r2SCAN+rVV10 predicts that a RbKMnF6(110) slab in F-43m (11.8 Å thick) (remark: doubtful: it includes the strain energy of another functional's geometry) has a surface formation energy of 0.25 J/m2.
PBEsol predicts that a neutral Au-site vacancy in Pd5AuCu2 in I4/mmm (32-atom supercell, referenced to the pure elements) has an E_f of 1.58 eV.
r2SCAN predicts that Ni substituting for Nb in NbAu2 in P6/mmm (1 in 9) (remark: doubtful) has a substitution energy of 1.74 eV.
BEEF-vdW gives Cu4In5Sn3 in I-42m a N(E) within ~0.4 eV of EF of 0.349 states/eV per atom.
MACE-MPA-0 (machine-learned potential) predicts that FeNi2 in I4_1/amd has a lowest ω_opt(Γ) (< 0 if imaginary) of 102.4 cm⁻¹.
SevenNet-l3i5 (machine-learned potential) predicts that a neutral Zn-on-Na antisite in post-perovskite NaZnF3 in Cmcm (30-atom supercell, referenced to the pure elements) has an E_f of 3.22 eV.
r2SCAN predicts that Cu substituting for Hg in CdHgZn2Se4 in Pm (1 in 4) (remark: doubtful: the moment doesn't fit the electron count, so bands are partly filled on this k-mesh) has a total magnetization of the cell of 0.852 Bohr magnetons and a max. atomic spin moment ms of 0.256 Bohr magnetons.
r2SCAN gives ilmenite NiTiO3 a max. atomic spin moment ms of 1.643 Bohr magnetons and a median of the energy distribution of optical transitions of 6.043 eV. In the lab, it shows an ordered moment of 2.2 μB (trigonal, for Ni, 4.2 K).
HSE06 gives Pb substituting for In (11-fold site) in ZrPtIn5 in P4/mmm (1 in 20) a substitution energy of 0.91 eV.
GAM predicts that Nb4GaSb2 in I4/mcm has a N(E) within ~0.4 eV of EF of 0.519 states/eV per atom.
r2SCAN gives In3GaP3Sb in Amm2 an incompressibility of 64 GPa.
PBEsol predicts that an YSiO(11-20) slab in R-3m (7.5 Å thick) has a CBM depth below vacuum of 3.56 eV.
HSE03 predicts that a two-dimensional crystal of Sb2SSe2 in R3m (1-layer) (remark: doubtful) has a CBM depth below vacuum of 5.08 eV.
r2SCAN predicts that Pd6Au3In2Sb in Immm has a formation energy from the elements of -0.40 eV per atom.
WC predicts that a two-dimensional crystal of Li2TeI6 has a valence band maximum below the vacuum level of 6.38 eV.
PBEsol gives a neutral I-site vacancy in Rb3OI in P6_3/mmc (cell size N_atoms = 30) (remark: doubtful: the moment doesn't fit the electron count, so bands are partly filled on this k-mesh) a total magnetization of the cell of 0.750 Bohr magnetons and a max. atomic spin moment ms of 0.004 Bohr magnetons.